Simulation summary

| crystal | system | functional | remark | result |
|---|---|---|---|---|
| a free-standing (101) film of 8 cation layers cut from polar orthorhombic (Pca21) Hf0.5Zr0.5O2 | polar axis c, Hf and Zr in alternate planes, 1×2 cell, with 3 × (OH⁻ added on the positive face and H⁺ added on the negative face) per 74 Å² cell | one-shot HSE06 on r2SCAN+rVV10 orbitals and geometries | not checked against measurements; includes the effect of the field from its faces' net charge | surface excess energy per unit area relative to the parent crystal and gaseous H2O at 0 K, averaged over both sides 1.137 J m⁻²; E_form from bulk monoclinic P21/c and free molecular H2O at 0 K 392.5 meV per cation; ΔE per surface charge pair added by H2O uptake, vs. the bare slab (negative if favorable) -2.041 eV |
| a free-standing (011) film of 16 cation layers cut from polar orthorhombic (Pca21) HfO2 | polar axis c, bare, faces named by its polarization as cut | r2SCAN+rVV10 | not checked against measurements; the film left that phase as it relaxed, and what it became depends on the search; the phase may yet survive in DFT; a lower form may have been missed | surface excess energy per unit area relative to the parent crystal, averaged over both sides 2.114 J m⁻²; relative energy with the bulk monoclinic (P21/c) phase set to zero 351.0 meV per cation; vacuum-level shift on going from the negatively to the positively polarised face 0.00 eV |
| nonpolar o-phase (Pbcn) ZrO2 (001) film with 6 layers of metal ions and vacuum on both sides | indexed with a = 5.0 Å, b = 5.6 Å, c = 5.2 Å, no adsorbates | r2SCAN+rVV10 | not checked against measurements; the Pbcn crystal isn't quite a minimum; the film left that phase as it relaxed, and what it became depends on the search | surface excess energy per unit area relative to the parent crystal, averaged over both sides 1.722 J m⁻²; relative energy with the bulk monoclinic (P21/c) phase set to zero 648.3 meV per cation; unsigned vacuum potential jump ΔV_vac between opposite faces 0.00 eV |